We ran RPBE on rescaled PBEsol geometries on one oxygen atom introduced into the amorphous VN structure (begun with parallel moments, in one cell, at the most stable site, with nearby atoms V 1.92, V 1.95, V 2.00, V 2.08 Å away, without zero-point energy) (remark: not checked against measurements; the glass itself settled at a site, which makes this unsure; a learned potential made the glass) and found that its solution energy at the most stable site (per atom, from triplet O2 gas) is -2.39 eV. When Mo at the coincidence interface of Cu(111) with Si-terminated 3C-SiC(111) (one solute atom per 0.72 nm², matched at 13:9 surface cells, rotated by 13.9°, SiC strained by -1.4% and -1.4%) is calculated with RPBE (remark: the same calculation in r2SCAN missed its lab check; an idealized interface, with no sites tried inside the SiC; the conductor would break within itself first; includes a transfer of charge that parted faces wouldn't have), the Rice-Wang change in the work of separation per solute atom (negative if embrittling) (solute on the SiC fracture surface) is 0.57 eV. When an O atom (bonded to 3 In; 2.40 Å from the defect) at interstitial H (charge -1; as a hydroxyl; nearest metals In at 2.5 Å, Ga at 2.7 Å, In at 2.8 Å, In at 2.8 Å and In at 3.1 Å) in non-crystalline In-Ga oxide of metal composition In:Ga = 3:1 is calculated with LAK on r2SCAN geometries (remark: such values missed their lab check; a learned potential made the glass; metals trap two of the electrons, and in HSE06 such forms are almost never as stable as charge +1), the quadrupole coupling C_Q of ¹⁷O is 3.35 MHz. When gaseous InMe(NMe3) (name: methyl(trimethylamine)indium) is calculated with binary-encounter-Bethe (BEB) theory on G0W0 levels//ωB97X-D3(BJ) (remark: not checked against measurements), the total electron-impact ionization cross section at 50 eV is 19.5 Å², the total electron-impact ionization cross section at 70 eV is 20.3 Å², the total electron-impact ionization cross section at 100 eV is 19.6 Å², the total electron-impact ionization cross section at 200 eV is 15.6 Å², the total electron-impact ionization cross section at 500 eV is 9.21 Å² and the total electron-impact ionization cross section at 1000 eV is 5.62 Å². We ran r2SCAN-D4/SMD//B3LYP-D4 on the cleavage of the Si–O bond of Si(OH)₃-OH by F⁻ in water (1 extra explicit H2O, 1 M etchant, associative mechanism) (remark: this method missed its lab check; with so few waters the barrier may be far off) and found that its Gibbs energy barrier at 25 °C (largest rise from the reactants or any minimum reached first) is 56.0 kJ/mol and its log10 of the Eyring rate per bond in s⁻¹ (25 °C, 1 mol/L of etchant) is 3.0. When the aqueous conversion of [Ru(HO2)3(H2O)3]⁺ (octahedral, singlet, ligand bound by 3 O, protonated at O ×3) to [Ru(HO2)3(H2O)3]⁺ (octahedral, triplet, ligand bound by 3 O, protonated at O ×3) (ligand, in any protonation state: peroxide) is calculated with ωB97M-V/SMD//B3LYP-D4 with 12 explicit outer waters and a learned potential's vibrations (remark: not checked against measurements; unsure by about 10 kJ/mol), the standard Gibbs energy change at 25 °C is 12.0 kJ/mol. We ran r²SCAN on a Ga atom (with a share of the trapped electrons; neighbours O at 1.96, 2.04, 2.07 and 2.17 Å; nearest metal Ga at 2.87 Å; 1.81 Å from the defect) at an O vacancy holding one H (charge -1; as H on metal; the missing O was bonded to 1 In and 2 Ga; nearest metals In at 1.8 Å, Ga at 1.8 Å, Ga at 2.4 Å, Ga at 3.2 Å and Ga at 3.3 Å) in amorphous In-Ga-Zn oxide (In:Ga:Zn = 1:4:1) (remark: not checked against measurements; a learned potential made the glass; metals trap two of the electrons, and in HSE06 such forms are almost never as stable as charge +1; without the cell's charged background, about 0.2 eV higher per unit of positive charge; with the core hole its sign may differ) and found that its initial-state Ga 1s binding-energy shift (relative to its element's mean in the defect-free film) is 0.23 eV and its initial-state Ga 1s binding-energy shift (relative to the same atom without the defect) is 0.27 eV. When the reaction WH2Cp2(g) + 4 CH3OH(g) → W(s) + 5 C2H4(g) + 4 HCHO(g) is calculated with CCSD(T) with measured sublimation enthalpies, the reaction enthalpy at 298 K is 3.68 eV.